PBEsol gives the (110) surface of Pt2Ag3 (#84) (film thickness 8.9 Å) an E_vac − EF of 4.8 eV.
optB88-vdW gives Ta2W2S3Se5 (#156) a N(E) within ~0.4 eV of EF of 0.351 states/eV per atom.
r2SCAN gives Cr2AsPS8 (#8) a net magnetic moment μ of 0.5 Bohr magnetons per atom.
r2SCAN gives In replacing Pt (InPt) (next to 6 Se) in a sheet of Pt2SSe3 (1 out of 12) (remark: doubtful: the moment doesn't fit the electron count, so bands are partly filled on this k-mesh) a calculated largest energy gap near the Fermi level of 1.341 eV and a calculated ε(lowest unoccupied) − ε(highest occupied) of 0.000 eV.
HISS predicts that Ta3Nb3W4Mo4 (Cmmm) has a calculated bandgap energy of 0.0 eV.
TM predicts that a neutral Hg vacancy (site 1 of 2) in Cd2HgSeTe2 (P3m1) (36-atom cell) (remark: doubtful) has a cell spin magnetic moment of 0.274 Bohr magnetons and a maximum atom-resolved spin moment of 0.042 Bohr magnetons.
HSE06 predicts that a neutral Mg antisite on the Si site (MgSi) in MgAg2SiS4 (#121) (32-site supercell) has a calculated largest energy gap near the Fermi level of 1.997 eV, a calculated ε(lowest unoccupied) − ε(highest occupied) of 0.000 eV and a maximum atom-resolved spin moment of 0.169 Bohr magnetons.
r2SCAN gives the (001) surface of LaSeO3F (P21/m) (6.7 Å film) a CBM depth below vacuum of 1.4 eV.
r2SCAN gives V3Al (Cmmm) a N(E) within ~0.4 eV of EF of 1.132 states/eV per atom.
AM05 predicts that Au replacing Ag (AuAg) in LaRhAgGa2 (#67) (1 out of 6) has a N(E) within ~0.4 eV of EF of 0.542 states/eV per atom.
r2SCAN predicts that the (100) surface of Pb4SnTe5 (#139) (film thickness 9.1 Å) has a CBM depth below vacuum of 3.8 eV.
HSE06+D3(BJ) gives a 2D sheet of Ti3Se2 (#139) (1-layer) (remark: doubtful: it includes the strain energy of another functional's geometry) an E_f of -0.9 eV/atom.
vdW-DF-C09 predicts that Sb replacing Te (SbTe) (next to 3 Ba, 2 Ca and 1 Sr) in Ba2SrCaTe4 (#10) (1 out of 16) (remark: doubtful: it includes the strain energy of another functional's geometry) has a substitution energy E_sub of 2.5 eV.
MS0 predicts that a neutral Na vacancy (VNa) in NaAcFeH6 (#156) (54-site supercell) has a cell spin magnetic moment of 1 Bohr magnetons and a maximum atom-resolved spin moment of 0.252 Bohr magnetons.
LDA gives Cl replacing S (ClS) (next to 3 Nb) in NbPtS4 (#164) (1 out of 16) a N(E) within ~0.4 eV of EF of 0.345 states/eV per atom.
HSE06 predicts that a neutral Zn interstitial (Zn(i)) in CdZn5Te6 (#156) (36-atom host supercell, chemical potentials taken from the elemental phases) (remark: doubtful: it includes the strain energy of another functional's geometry) has an E_f of 2.1 eV.
r2SCAN gives Sn substituting for Co (site 2 of 2) in C14 TaCo2 (P63/mmc) (1 in 24) an a-axis lattice constant of 4.809 Å, a cell parameter along the c axis of 7.872 Å, a mean dopant–neighbour distance over the 6 closest atoms of 2.517 Å and a volume change per atom of 2.626 %.
r2SCAN gives AgHg2AlS4 (#121) a calculated bandgap energy of 0.9 eV.
HISS predicts that Y3Rh2AuIn3 (#189) has a N(E) within ~0.4 eV of EF of 0.476 states/eV per atom.
r2SCAN gives Sn replacing Ge (SnGe) in LaMnGe (#129) (1 out of 8) an a-axis lattice constant of 4.397 Å, a cell parameter along the c axis of 7.297 Å, a mean dopant–neighbour distance over the 4 closest atoms of 2.796 Å and a volume change per atom of 1.951 %.
MACE-MPA-0 (machine-learned potential) gives Li3PS3O (#8) a Debye temperature from elastic constants of 395.5 K.
r2SCAN predicts that Si replacing C (SiC) (site 1 of 2) in Nb4AlC3 MAX phase (doped with 16.7% silicon) has a N(E) within ~0.4 eV of EF of 0.459 states/eV per atom.
r2SCAN+D3(BJ)-ATM gives MgPd6Ag5 (#65) a volume per atom of 16 Å³ per atom.
r2SCAN+SOC predicts that Sc3Rh (#62) (remark: doubtful: it includes the strain energy of another functional's geometry) has an E_f of -0.6 eV/atom.